Computed values

| crystal | symmetry | system | functional | remark | A_iso(¹⁹⁹Hg) [MHz] | anisotropic ¹⁹⁹Hg hyperfine constant b (A∥ = a + 2b) [MHz] |
|---|---|---|---|---|---|---|
| alpha-quartz SiO2 | P3221 | Hg on Si's site, charge -1, spin 1/2, about C2 symmetry, nucleus: Hg with 4 O at 1.98 to 2.20 Å, part of the defect and with the most spin | DD-PBE0 on HSE06 geometries | the isotropic part lacks core polarization | -511 | 118 |